Calculated properties

At the r2SCAN+rVV10 with HSE06 band edges level, I41/a ZrGeO4(112) on Fm-3m PbTe(110) shows a valence offset (film less substrate) of -3.64 eV and a conduction offset (film less substrate) of 1.80 eV.
According to r2SCAN+rVV10 with HSE06 band edges, Li₂O(111) with a ScAl₃C₃(10-10) overlayer has a valence offset (film less substrate) of 3.27 eV and a conduction offset (film less substrate) of -2.66 eV.
Experiment gives the interface of GaN with Al0.25Ga0.75N a conduction band offset of 0.36 eV (in size). According to r2SCAN+rVV10 with HSE06 band edges, hexagonal GaN(11-20) with an AlGa₃N₄(010) [wurtzite (11-20)] overlayer has a valence offset (film less substrate) of -0.301 eV and a conduction offset (film less substrate) of 0.232 eV.
According to r2SCAN+rVV10 with HSE06 band edges, InS(101) with an AlGaN₂(010) [wurtzite (10-10)] overlayer has a valence offset (film less substrate) of -1.16 eV and a conduction offset (film less substrate) of 1.34 eV.
According to r2SCAN+rVV10 with HSE06 band edges, NaLuS₂(0001) with a NaCl(100) overlayer, lattice match 2 has a valence offset (film less substrate) of -2.41 eV and a conduction offset (film less substrate) of 1.02 eV.
As measured, the interface of Si with SiO2 (amorphous) has a conduction band offset of 3.1 eV (SiO2's edge is the higher, film, thermal oxide on silicon, electron injection barrier, Fowler-Nordheim electron injection). As measured, the interface of SiO2 with Si has a valence band offset of 4.7 eV (Si's edge is the higher, hole barrier from Si valence band into thermal oxide valence band). According to r2SCAN+rVV10 with HSE06 band edges, P41212 SiO2(100) on Fd-3m Si(111), fit 2 has a valence offset (film less substrate) of -3.68 eV and a conduction offset (film less substrate) of 2.76 eV.
According to r2SCAN+rVV10 with HSE06 band edges, LaP(100) with a BiSe₂(10-1) overlayer has a valence offset (film less substrate) of -0.771 eV and a conduction offset (film less substrate) of 0.0985 eV.
At the r2SCAN+rVV10 with HSE06 band edges level, Ge(110) with a NaInSe₂(10-14) overlayer, lattice match 2 shows a valence offset (film less substrate) of -1.90 eV and a conduction offset (film less substrate) of -0.788 eV.
At the r2SCAN+rVV10 with HSE06 band edges level, AlInP₂(001) [zincblende (100)] with a ZnIn₂Te₄(100) overlayer shows a valence offset (film less substrate) of -0.0203 eV and a conduction offset (film less substrate) of -0.761 eV.
At the r2SCAN+rVV10 with HSE06 band edges level, BeO(0001)B with a LaFeO₃(110) overlayer, lattice match 2 shows a valence offset (film less substrate) of 0.901 eV and a conduction offset (film less substrate) of -5.04 eV.
At the r2SCAN+rVV10 with HSE06 band edges level, Ge(100) with a SiGe(110) overlayer, lattice match 3 shows a valence offset (film less substrate) of -0.442 eV and a conduction offset (film less substrate) of -0.105 eV.
According to r2SCAN+rVV10 with HSE06 band edges, SrTiO₃(110) with a GaF₃(10-14) overlayer has a valence offset (film less substrate) of -3.41 eV and a conduction offset (film less substrate) of 1.01 eV.
At the r2SCAN+rVV10 with HSE06 band edges level, CsF(100) with a Ba₂ZrO₄(001) overlayer shows a valence offset (film less substrate) of 2.83 eV and a conduction offset (film less substrate) of 0.0912 eV.
At the r2SCAN+rVV10 with HSE06 band edges level, Pbcm TlF(100) on Fm-3m CdO(100) shows a valence offset (film less substrate) of -0.401 eV and a conduction offset (film less substrate) of 2.22 eV.
According to r2SCAN+rVV10 with HSE06 band edges, P63/mmc MoSe2(0001) on R-3m RbYS2(10-14) has a valence offset (film less substrate) of 0.111 eV and a conduction offset (film less substrate) of -1.71 eV.
According to r2SCAN+rVV10 with HSE06 band edges, Mg₂GeO₄(110) with an AgBr(110) overlayer has a valence offset (film less substrate) of 1.43 eV and a conduction offset (film less substrate) of -1.87 eV.